Calculated properties

Task: estimate the r²SCAN result for Ca16FeSi7O32 (No. 1).
Answer: ρ_calc 3.37 g/cc, ΔE vs. competing phases 25 meV atom⁻¹ and atomisation energy per atom 6.09 eV atom⁻¹

Q: What does r²SCAN give for NaSrBO3 (No. 14)?
A: The ρ_calc is 3.86 g/cc, the ΔE vs. competing phases is -32 meV atom⁻¹ and the atomisation energy per atom is 5.69 eV atom⁻¹.
Measurements on NaSrBO3 (P21/c) find a density of 3.824 g/cm³ (X-ray density, powder X-ray diffraction).

Q: What does r²SCAN give for corundum-type Mg4Ta2O9?
A: The ρ_calc is 6.20 g/cc, the ΔE vs. competing phases is -24 meV atom⁻¹ and the atomisation energy per atom is 6.32 eV atom⁻¹.

Task: estimate the r²SCAN result for Ce2Zn intermetallic (No. 139).
Answer: ρ_calc 6.86 g/cc, ΔE vs. competing phases 48 meV atom⁻¹, atomisation energy per atom 3.27 eV atom⁻¹ and DOS at the Fermi level 1.45 per eV per atom

Task: estimate the r²SCAN result for Be2PbGeP4 (No. 82).
Answer: ρ_calc 4.57 g/cc, ΔE vs. competing phases 121 meV atom⁻¹ and atomisation energy per atom 3.68 eV atom⁻¹

Q: What does r²SCAN+rVV10 give for Ga3V(NO2)4(NO3)16 (C2)?
A: The ρ_calc is 2.50 g/cc, the ΔE vs. competing phases is 21 meV atom⁻¹ and the atomisation energy per atom is 3.85 eV atom⁻¹.

Task: estimate the r²SCAN result for PdZn7Ge8As12P4 (P1).
Answer: ρ_calc 5.15 g/cc, ΔE vs. competing phases 48 meV atom⁻¹, atomisation energy per atom 3.13 eV atom⁻¹ and DOS at the Fermi level 0.25 per eV per atom

Task: estimate the r²SCAN+rVV10 result for the cadmium indium telluride Cd5In2Te8 (No. 119).
Answer: ρ_calc 5.75 g/cc, ΔE vs. competing phases 7 meV atom⁻¹ and atomisation energy per atom 2.60 eV atom⁻¹

Task: estimate the r²SCAN+rVV10 result for MgZr3Os2 (P4/mmm).
Answer: ρ_calc 10.12 g/cc, ΔE vs. competing phases 48 meV atom⁻¹, atomisation energy per atom 6.52 eV atom⁻¹ and DOS at the Fermi level 0.21 per eV per atom

Task: estimate the r²SCAN result for the cesium hafnium oxide Cs2HfO3 (No. 63).
Answer: ρ_calc 6.33 g/cc, ΔE vs. competing phases -71 meV atom⁻¹ and atomisation energy per atom 5.40 eV atom⁻¹

Task: estimate the r²SCAN+rVV10 result for PbGeS2 (No. 26).
Answer: ρ_calc 6.17 g/cc, ΔE vs. competing phases 37 meV atom⁻¹ and atomisation energy per atom 3.81 eV atom⁻¹

Task: estimate the r²SCAN result for TiTaAl6 intermetallic (No. 123).
Answer: ρ_calc 5.18 g/cc, ΔE vs. competing phases 2 meV atom⁻¹, atomisation energy per atom 4.68 eV atom⁻¹ and DOS at the Fermi level 0.25 per eV per atom

Q: What does r²SCAN give for the lanthanum magnesium nickel germanide LaMgNi2Ge2 (No. 164)?
A: The ρ_calc is 6.68 g/cc, the ΔE vs. competing phases is 15 meV atom⁻¹, the atomisation energy per atom is 4.40 eV atom⁻¹ and the DOS at the Fermi level is 0.63 per eV per atom.

Q: What does r²SCAN give for V3AsN (No. 63)?
A: The ρ_calc is 6.61 g/cc, the ΔE vs. competing phases is 61 meV atom⁻¹, the atomisation energy per atom is 5.18 eV atom⁻¹ and the DOS at the Fermi level is 0.60 per eV per atom.

Task: estimate the r²SCAN+rVV10 result for Ag2HgSnTeS3 (Cm).
Answer: ρ_calc 6.05 g/cc, ΔE vs. competing phases 49 meV atom⁻¹ and atomisation energy per atom 3.03 eV atom⁻¹

Task: estimate the rev-vdW-DF2 result for the tin telluride SnTe (No. 62).
Answer: ρ_calc 6.37 g/cc and ΔE vs. competing phases 28 meV atom⁻¹
When SnTe (Fm-3m) is measured, the density is 6.48 g/cm³.

Task: estimate the r²SCANh result for Ca16ZrGe15O48 (No. 2).
Answer: ρ_calc 5.16 g/cc and ΔE vs. competing phases 66 meV atom⁻¹

Task: estimate the r²SCAN result for RbBaPO4 (No. 62).
Answer: ρ_calc 4.66 g/cc, ΔE vs. competing phases -36 meV atom⁻¹ and atomisation energy per atom 5.39 eV atom⁻¹

Q: What does r²SCAN give for In2SiS4 (C2/m)?
A: The ρ_calc is 4.27 g/cc, the ΔE vs. competing phases is 272 meV atom⁻¹ and the atomisation energy per atom is 3.50 eV atom⁻¹.

Q: What does r²SCAN give for the calcium iridium boride CaIrB (No. 12)?
A: The ρ_calc is 7.90 g/cc, the ΔE vs. competing phases is 348 meV atom⁻¹, the atomisation energy per atom is 5.43 eV atom⁻¹ and the DOS at the Fermi level is 0.56 per eV per atom.

Q: What does r²SCAN+rVV10 give for the tin molybdenum telluride Sn15MoTe16 (No. 229)?
A: The ρ_calc is 6.52 g/cc, the ΔE vs. competing phases is 59 meV atom⁻¹, the atomisation energy per atom is 3.29 eV atom⁻¹ and the DOS at the Fermi level is 0.12 per eV per atom.

Task: estimate the r²SCAN+rVV10 result for the copper indium telluride Cu3InTe4 (No. 115).
Answer: ρ_calc 6.25 g/cc, ΔE vs. competing phases 34 meV atom⁻¹, atomisation energy per atom 3.28 eV atom⁻¹ and DOS at the Fermi level 0.45 per eV per atom

Q: What does r²SCAN give for CePd3In2 intermetallic (No. 62)?
A: The ρ_calc is 9.63 g/cc, the ΔE vs. competing phases is -32 meV atom⁻¹, the atomisation energy per atom is 4.28 eV atom⁻¹ and the DOS at the Fermi level is 0.44 per eV per atom.

Task: estimate the r²SCAN result for Ti6PdZn intermetallic (No. 200).
Answer: ρ_calc 5.92 g/cc, ΔE vs. competing phases 10 meV atom⁻¹, atomisation energy per atom 4.44 eV atom⁻¹ and DOS at the Fermi level 1.00 per eV per atom